Calculated properties

a C dangling bond (backed by three C, a C on a Si site of the top layer) with N in place of the C near the interface of SiO2 on the polar faces of 4H-SiC (model 4), 1.1 Å into the 4H-SiC from interface 1, the Si face, (0001), of 4H-SiC against SiO2
functional: r²SCAN
remark: one site in one model; the same calculation in HSE06 missed its lab check
E_t − E_v (+1/0), 4H-SiC: 0.46 eV